orthorhombic TaW3N4 in Amm2, No. 38
functional: PET-OMAD-S (machine-learned potential)
remark: without LO-TO splitting
highest zone-center phonon frequency: 553 cm-1

trigonal Rb3ClBr2 in P-3m1, No. 164, fixed Cs3ClBr2 cell
functional: MACE-MPA-0 (machine-learned potential)
remark: without LO-TO splitting
highest zone-center phonon frequency: 114 cm-1

B2 VRu in Pm-3m, No. 221, (111)-plane biaxial strain: -3%
functional: GGA-PBEsol
remark: without LO-TO splitting
highest zone-center phonon frequency: 137 cm-1

CsNaZnO2 in C2/c
functional: HSE
remark: without LO-TO splitting
highest zone-center phonon frequency: 508 cm-1

tetragonal BaV2P2 in I4/mmm, No. 139
functional: PET-OMat-S (machine-learned potential)
remark: without LO-TO splitting
highest zone-center phonon frequency: 370 cm-1

YTlSSe in P-6m2
functional: r²SCAN
remark: without LO-TO splitting
highest zone-center phonon frequency: 286 cm-1

rhombohedral InB3As4 in R3m, No. 160, external pressure of 10 GPa
functional: PET-OMAD-S (machine-learned potential)
remark: without LO-TO splitting
highest zone-center phonon frequency: 733 cm-1

trigonal Mg6Rh2Pd in P-3m1, No. 164
functional: GGA-PBEsol
remark: without LO-TO splitting
highest zone-center phonon frequency: 332 cm-1